| crystal | symmetry | theory | share of the lattice thermal conductivity that is tunnelling between modes at 600 K by the Boltzmann equation in r2SCAN [%] | ratio of the best direction's lattice thermal conductivity to the worst's at 600 K by the Boltzmann equation in r2SCAN | lattice thermal conductivity in its worst direction at 600 K by the Boltzmann equation in r2SCAN [W/(m K)] | mean width of the phonons, as a share of their frequency, at 600 K by the Boltzmann equation in r2SCAN [%] | mean lattice thermal conductivity in r2SCAN at 600 K [W/(m K)] |
|---|---|---|---|---|---|---|---|
| orthorhombic Dy2SrO4 | #62 | Boltzmann equation in r2SCAN | 23.86 | 2.13 | 1.70 | 6.12 | 2.35 |
| MgAl2O4 spinel | Fd-3m | Boltzmann equation in r2SCAN | 8.53 | 1.00 | 15.44 | 1.93 | 15.44 |